DFT results

crystal & case & theory & remark & log10 of the pseudo-first-order rate constant in s⁻¹ at 100 Pa of co-reactant and 200 °C & log10 of the pseudo-first-order rate constant in s⁻¹ at 100 Pa of co-reactant and 300 °C & log10 of the pseudo-first-order rate constant in s⁻¹ at 100 Pa of co-reactant and 400 °C \\
\hline
gas-phase reaction Fe(Me-amd)3 + H2O → Fe(OH)(Me-amd)2 + HMe-amd & Me-amd: N,N'-dimethylacetamidinato & transition-state theory on ωB97M(2)//PBE0-D3(BJ) & not checked against measurements; the saddle lies below the separated products; a ground state's spin is unsure; the barrier from the reactants' complex may be much higher & 0.7 & 0.9 & 1.0 \\